{"compound": "WRh3", "space_group": "I4/mmm", "system": "(100)-oriented surface, 3.8 Å thick layer", "method": "SOGGA", "remark": "doubtful: it includes the strain energy of another functional's geometry", "surface energy [J/m²]": 3.09}
{"compound": "TiVO4", "space_group": "P21/m", "system": "(010)-oriented surface, 7.3 Å thick layer", "method": "HISS", "remark": "doubtful: it includes the strain energy of another functional's geometry", "surface energy [J/m²]": 0.62}
{"compound": "TiPdNiAu", "space_group": "I-4m2", "system": "(100) surface, 9.6 Å film", "method": "DFT-r2SCAN", "surface energy [J/m²]": 2.10}
{"compound": "Ba2Se3", "space_group": "I41md", "system": "(110)-oriented surface, 8.6 Å thick layer", "method": "DFT-r2SCAN", "surface energy [J/m²]": 0.40}